## BaCoSi2 (space group Pmmn, no. 59)
optB88-vdW results
mean density of states in a window of roughly ±0.4 eV centred on E_F: 0.541 states/eV per atom

## Co2Al2Si (space group P-3m1), In substituting for Al, 1 in 12
optB86b-vdW results
mean density of states in a window of roughly ±0.4 eV centred on E_F: 0.592 states/eV per atom

## Hf3Si2 (space group P4/mbm)
AM05+U results
mean density of states in a window of roughly ±0.4 eV centred on E_F: 0.649 states/eV per atom

## CoPdAu2In (space group P3m1, no. 156), substitutional silver impurity at the indium site, 1 out of 6
r2SCAN+rVV10 results
mean density of states in a window of roughly ±0.4 eV centred on E_F: 0.447 states/eV per atom
net spin magnetisation per cell: 0.012 μ_B
maximum spin magnetic moment on a single atom: 2.139 μ_B

## Au7Sb3 (space group P-1, no. 2)
MGGAC results
mean density of states in a window of roughly ±0.4 eV centred on E_F: 0.345 states/eV per atom

## La8Pt2Se2TeS3 (space group C2/m, no. 12)
DFT-HSE06 results
mean density of states in a window of roughly ±0.4 eV centred on E_F: 0.527 states/eV per atom

## half-Heusler MgCuSb, neutral vacancy on the magnesium sublattice, 24-atom simulation cell
DFT-r2SCAN results
mean density of states in a window of roughly ±0.4 eV centred on E_F: 0.206 states/eV per atom

## V11Cr (space group Cmmm, no. 65)
HSEsol results
mean density of states in a window of roughly ±0.4 eV centred on E_F: 1.197 states/eV per atom